Calculated properties

Formula	Symmetry	Theory	Remark	Energy relative to the composition-weighted average of K<sub>2</sub>PdBr<sub>4</sub> and K<sub>2</sub>PdCl<sub>4</sub> in their P4/mmm forms [meV per atom]
orthorhombic K<sub>2</sub>PdBrCl<sub>3</sub>	Amm2, no. 38	LDA	doubtful: it includes the strain energy of another functional's geometry	0.591